Task: estimate the r²SCAN result for Cd4HgTe5 [R3m].
Answer: lowest optical phonon at the zone centre (negative if imaginary) 18.03 cm⁻¹, mean lattice thermal conductivity at 300 K 1.991 W/(m K), lattice thermal conductivity across the c axis at 300 K 2.213 W/(m K) and mean lattice thermal conductivity at 300 K with a single isotope of each element 2.010 W/(m K)

Task: estimate the PBEsol result for damiaoite (In$_{2}$Pt) (ε$_{biax}$ = +2.4% in the (111) plane, all other strains zero).
Answer: lowest optical phonon at the zone centre (negative if imaginary) 119.0 cm⁻¹

Task: estimate the PET-OMat-S (machine-learned potential) result for Zr2Co2Ni [Immm].
Answer: lowest optical phonon at the zone centre (negative if imaginary) 115.8 cm⁻¹

Task: estimate the HSE06 result for AuCTi$_{2}$ [R3m].
Answer: lowest optical phonon at the zone centre (negative if imaginary) -79.63 cm⁻¹

Task: estimate the MACE-MPA-0 (machine-learned potential) result for GeSbSc$_{2}$ [R$\bar{3}$m].
Answer: lowest optical phonon at the zone centre (negative if imaginary) 118.0 cm⁻¹

Task: estimate the MACE-MPA-0 (machine-learned potential) result for B$_{3}$Nb [R$\bar{3}$m] (at the lattice parameters of MoB$_{3}$).
Answer: lowest optical phonon at the zone centre (negative if imaginary) 207.6 cm⁻¹

Task: estimate the r²SCAN+D3(BJ) result for GeBiTe2Se [C2] (+1% biaxial strain in the (001) plane, other dimensions held).
Answer: lowest optical phonon at the zone centre (negative if imaginary) 25.99 cm⁻¹

Q: What does r²SCAN give for NbSc$_{2}$Zn [P4/mmm]?
A: The lowest optical phonon at the zone centre (negative if imaginary) is 125.8 cm⁻¹.